Computed values

With r2SCAN meta-GGA, we obtain for the Ag_Cu-N_i pair in Cu (Fm-3m) (supercell of 108 sites, pair distance 3.06 Å, 3 shared host neighbours, N with 6 neighbouring Cu) a nearest N–Cu separation of 1.92 Å.